{"formula": "BiSr2GeS5", "sg": "Cmc2_1, #36", "xc": "r2SCAN+rVV10", "size of the Ge NMR quadrupolar coupling CQ [MHz]": 34.6, "highest Ge NQR frequency [MHz]": 5.64}
{"formula": "Ni3OF5", "sg": "P2_1, #4", "xc": "r2SCAN+U", "magnetic moment [μB/atom]": 0.0}
{"formula": "TiYC2", "sg": "P6_3/mmc, #194", "xc": "r²SCAN", "electric field gradient Vzz at Y [×10²¹ V/m²]": -3.37, "quadrupole asymmetry parameter for yttrium": 0.00, "electric field gradient Vzz at Ti [×10²¹ V/m²]": -4.57, "quadrupole asymmetry parameter for titanium": 0.00, "size of the Ti NMR quadrupolar coupling CQ [MHz]": 27.3, "highest Ti NQR frequency [MHz]": 5.85}
{"formula": "PdNi3Ti2HfAs4", "sg": "Pm, #6", "xc": "r²SCAN", "Pd 4d PDOS per atom integrated over occupied states": 9.1, "EF-referenced center of mass of the occupied Pd 4d partial DOS [eV]": -4.02, "As 4s PDOS per atom integrated over occupied states": 1.6, "EF-referenced center of mass of the occupied As 4s partial DOS [eV]": -12.24, "As 4p PDOS per atom integrated over occupied states": 3.8, "EF-referenced center of mass of the occupied As 4p partial DOS [eV]": -4.42}
{"formula": "GaAg3Sr2", "sg": "Fmmm, #69", "xc": "r²SCAN", "colour parameter L*": 85, "CIE 1976 a* coordinate": -1, "b*": -1, "CIELAB chroma": 1}
{"formula": "ScCuSrS3", "sg": "C2/m, #12", "xc": "r2SCAN+SOC", "SOC-induced valence-band spin splitting [meV]": 0.00, "spin-splitting coefficient αVB [eV Å]": 0.00, "energy separation of the spin-split conduction bands [meV]": 0.00, "spin-splitting coefficient α for conduction electrons [eV Å]": 0.00}
{"formula": "Ti6MoCo", "sg": "I4/mmm", "xc": "r²SCAN", "highest spin moment in any atom-centred sphere [μB]": 1.24}
{"formula": "AuPdNi4", "sg": "F-43m, #216", "xc": "r²SCAN", "log-log slope of magnetic moment versus volume": 1.23, "inverse volume compressibility [GPa]": 193}
{"formula": "dolerophanite (Cu2O5S)", "xc": "HSE", "calculated bandgap [eV]": 3.5}
{"formula": "InFeTeO6", "sg": "P4_2nm, #102", "xc": "r2SCAN+U", "average volume per atom [Å^3/atom]": 12}
{"formula": "C12H9BrCl3NO", "sg": "P-1, #2", "xc": "r2SCAN+rVV10", "N 2p PDOS per atom integrated over occupied states": 4.0, "DOS-weighted average of E − E_VBM over occupied N 2p states [eV]": -5.70, "Br 4p PDOS per atom integrated over occupied states": 5.0, "DOS-weighted average of E − E_VBM over occupied Br 4p states [eV]": -2.50, "Cl 3p PDOS per atom integrated over occupied states": 5.0, "DOS-weighted average of E − E_VBM over occupied Cl 3p states [eV]": -3.64}
{"formula": "Nb4PTe4", "sg": "Pbam, #55", "xc": "r2SCAN+rVV10", "Fermi-level DOS projected onto Nb 4d orbitals (per eV per Nb atom)": 0.51, "Fermi-level DOS projected onto P 3p orbitals (per eV per P atom)": 0.015, "Fermi-level DOS projected onto Te 5s orbitals (per eV per Te atom)": 0.004, "Fermi-level DOS projected onto Te 5p orbitals (per eV per Te atom)": 0.15}
{"formula": "ZnRh3Ni4", "sg": "I4/mmm, #139", "xc": "r²SCAN", "colour parameter L*": 88, "CIE 1976 a* coordinate": -1, "b*": 3, "CIELAB chroma": 3}
{"formula": "AlLi3N2", "sg": "Ia-3, #206", "xc": "r2SCAN+SOC", "valence-band split-off energy [eV]": 0.016, "SOC-induced valence-band spin splitting [meV]": 0.00, "spin-splitting coefficient αVB [eV Å]": 0.00, "energy separation of the spin-split conduction bands [meV]": 0.00, "spin-splitting coefficient α for conduction electrons [eV Å]": 0.00}
{"formula": "AgPdY", "sg": "Cmcm, #63", "xc": "r²SCAN", "rigidity modulus [GPa]": 28.0, "Young's modulus [GPa]": 76.5, "Poisson's coefficient ν": 0.37, "mass density [g/cm3]": 8.22, "inverse volume compressibility [GPa]": 95.1, "AU": 0.91}
{"formula": "InNi4Y4", "sg": "C2/m, #12", "xc": "r²SCAN", "density of states at the Fermi level [per eV per atom]": 0.74}